DFT results

HSE06 hybrid DFT gives Ag2MgTeSe4 [P2/m, monoclinic] (remark: doubtful: it includes the strain energy of another functional's geometry) an energy per atom referenced to the Imma-ordered phase with 46% unlike pairs of -0.711 meV atom⁻¹.